Calculations on nitrogen incorporated in place of oxygen in the amorphous InGaZnO4 network (at an O site originally bonded to Ga at 1.83 Å, In at 2.11 Å, In at 2.18 Å, In at 2.27 Å) with DD-PBE0 (remark: a learned potential made the glass; not checked against measurements, and a related check on crystals missed; one site in one model) yield an O vacancy filling energy relative to ½N2 (q = 0 empty, q = -1 filled, EF at the CBM, negative if exothermic) of -0.32 eV and an O vacancy filling energy relative to ½N2 (q = +2 empty, q = -1 filled, EF at the CBM, negative if exothermic) of -1.72 eV.
Calculations on the F_O defect in a-In-Zn-O (In/Zn = 2/1) (at an O site originally bonded to Zn at 1.98 Å, In at 2.12 Å, In at 2.12 Å, In at 2.59 Å) with r2SCAN (remark: a learned potential made the glass; not checked against measurements; one site in one model) yield an O vacancy filling energy relative to ½F2 (q = 0 empty, q = +1 filled, EF at the CBM, negative if exothermic) of -6.27 eV and an O vacancy filling energy relative to ½F2 (q = +2 empty, q = +1 filled, EF at the CBM, negative if exothermic) of -4.22 eV.
With DD-PBE0, we obtain for the N_O defect in a-Ga-Zn-O (Ga/Zn = 1/1) (at an O site originally bonded to Ga at 1.80 Å, Zn at 1.85 Å, Zn at 1.96 Å) (remark: a learned potential made the glass; not checked against measurements, and a related check on crystals missed; one site in one model) an O vacancy filling energy relative to ½N2 (q = 0 empty, q = -1 filled, EF at the CBM, negative if exothermic) of -0.17 eV and an O vacancy filling energy relative to ½N2 (q = +2 empty, q = -1 filled, EF at the CBM, negative if exothermic) of -2.79 eV.
Calculations on F occupying the oxygen site in amorphous 3:2:1 In-Ga-Zn oxide (at an O site originally bonded to In at 2.08 Å, In at 2.13 Å, In at 2.27 Å) with HSE06 (relaxed in HSE06) (remark: a learned potential made the glass; not checked against measurements; one site in one model) yield an O vacancy filling energy relative to ½F2 (q = 0 empty, q = +1 filled, EF at the CBM, negative if exothermic) of -4.15 eV and an O vacancy filling energy relative to ½F2 (q = +2 empty, q = +1 filled, EF at the CBM, negative if exothermic) of -4.78 eV.
With HSE06 (relaxed in HSE06), we obtain for the Cl_O defect in a-In-Zn-O (In/Zn = 1/1) (at an O site originally bonded to Zn at 1.93 Å, In at 2.11 Å, In at 2.13 Å, In at 2.62 Å) (remark: a learned potential made the glass; not checked against measurements; one site in one model; includes a lasting rearrangement of the glass) an O vacancy filling energy relative to ½Cl2 (q = 0 empty, q = +1 filled, EF at the CBM, negative if exothermic) of -2.48 eV and an O vacancy filling energy relative to ½Cl2 (q = +2 empty, q = +1 filled, EF at the CBM, negative if exothermic) of -2.48 eV.
Calculations on N occupying the oxygen site in amorphous 2:3:1 In-Ga-Zn oxide (at an O site originally bonded to Ga at 1.86 Å, Ga at 2.06 Å, In at 2.20 Å, In at 2.23 Å) with r2SCAN (remark: a learned potential made the glass; not checked against measurements, and a related check on crystals missed; one site in one model) yield an O vacancy filling energy relative to ½N2 (q = 0 empty, q = -1 filled, EF at the CBM, negative if exothermic) of -0.78 eV and an O vacancy filling energy relative to ½N2 (q = +2 empty, q = -1 filled, EF at the CBM, negative if exothermic) of -0.60 eV.
Calculations on Cl occupying the oxygen site in amorphous 2:1:1 In-Ga-Zn oxide (at an O site originally bonded to In at 2.10 Å, In at 2.17 Å, In at 2.19 Å, In at 2.38 Å) with HSE06 (remark: a learned potential made the glass; not checked against measurements; one site in one model) yield an O vacancy filling energy relative to ½Cl2 (q = 0 empty, q = +1 filled, EF at the CBM, negative if exothermic) of -1.71 eV and an O vacancy filling energy relative to ½Cl2 (q = +2 empty, q = +1 filled, EF at the CBM, negative if exothermic) of -2.43 eV.
With HSE06, we obtain for the N_O defect in a-In-Ga-O (In/Ga = 1/1) (at an O site originally bonded to Ga at 1.84 Å, Ga at 1.84 Å, In at 2.18 Å) (remark: a learned potential made the glass; not checked against measurements, and a related check on crystals missed; one site in one model) an O vacancy filling energy relative to ½N2 (q = 0 empty, q = -1 filled, EF at the CBM, negative if exothermic) of 0.17 eV and an O vacancy filling energy relative to ½N2 (q = +2 empty, q = -1 filled, EF at the CBM, negative if exothermic) of 0.45 eV.
Calculations on the N_O defect in a-In-Zn-O (In/Zn = 1/3) (at an O site originally bonded to Zn at 1.93 Å, Zn at 2.02 Å, Zn at 2.03 Å, In at 2.11 Å) with DD-PBE0 (remark: a learned potential made the glass; not checked against measurements, and a related check on crystals missed; one site in one model) yield an O vacancy filling energy relative to ½N2 (q = 0 empty, q = -1 filled, EF at the CBM, negative if exothermic) of 0.02 eV and an O vacancy filling energy relative to ½N2 (q = +2 empty, q = -1 filled, EF at the CBM, negative if exothermic) of -0.88 eV.
Calculations on N on O's site in amorphous In-Ga oxide (In:Ga = 3:1) (at an O site originally bonded to Ga at 1.95 Å, In at 2.14 Å, In at 2.26 Å, In at 2.45 Å) with HISS (remark: a learned potential made the glass; not checked against measurements, and a related check on crystals missed; one site in one model) yield an O vacancy filling energy relative to ½N2 (q = 0 empty, q = -1 filled, EF at the CBM, negative if exothermic) of -0.16 eV and an O vacancy filling energy relative to ½N2 (q = +2 empty, q = -1 filled, EF at the CBM, negative if exothermic) of -0.28 eV.
With HISS, we obtain for the N_O defect in a-In-Zn-O (In/Zn = 1/2) (at an O site originally bonded to Zn at 1.95 Å, Zn at 2.03 Å, In at 2.12 Å, In at 2.51 Å) (remark: a learned potential made the glass; not checked against measurements, and a related check on crystals missed; one site in one model) an O vacancy filling energy relative to ½N2 (q = 0 empty, q = -1 filled, EF at the CBM, negative if exothermic) of 0.75 eV and an O vacancy filling energy relative to ½N2 (q = +2 empty, q = -1 filled, EF at the CBM, negative if exothermic) of 0.40 eV.